optB88-vdW//r2SCAN+rVV10 predicts that the reaction Ru(chd)(CO)3 → Ru(chd)(CO)2* + CO* (Ru(chd)(CO)3 = tricarbonyl(1,3-cyclohexadiene)ruthenium) at a full inhibitor layer of butanethiol (bound by BuSH → C4H9S* + ½ H2; 5.7 per nm²) on bare Ru(0001) (1.57 nm² cell) (remark: not checked against measurements; a spectator ligand has slipped on or left its metal; the inhibitors move aside, over an unknown barrier) has a reaction energy before product desorption, relative to the separated reactants of 1.17 eV.

optB88-vdW//rev-vdW-DF2 gives the decomposition of surface-bound CH2CHCH2 to surface-bound CH2CCH2 and hydrogen adatom on Mo(321) (remark: not checked against measurements) a surface reaction energy ΔE, each adsorbate in its own cell of 0.03 eV.